Compound & Space group & System & Method & Remark & ²⁹Si isotropic hyperfine coupling constant [MHz] & ²⁹Si anisotropic HFCC A_aniso (A∥ = A_iso + 2A_aniso) [MHz] \\
\hline
4H-SiC & P6_3mc & vanadium substitutional on silicon complexed with a silicon-on-carbon antisite, 4H polytype, charge +2, spin 1/2, on the hexagonal site of C and the hexagonal site of Si, about Cs symmetry, nucleus: Si with 4 C at 1.88 to 1.90 Å, 3.59 Å from the atom with the most spin, mean of 2 alike & hybrid DFT (HSE06) & rough, as it's sensitive to the k-mesh; the isotropic part lacks core polarization & -8.61 & -0.80 \\
diamond cubic Si & Fd-3m & Au on Si's site next to interstitial Na, charge -1, spin 1/2, about C1 symmetry, nucleus: Si with 4 Si at 2.35 to 2.36 Å, 3.83 Å from the atom with the most spin & PBEsol on HSE06 geometries & the isotropic part lacks core polarization & -20.3 & -3.38 \\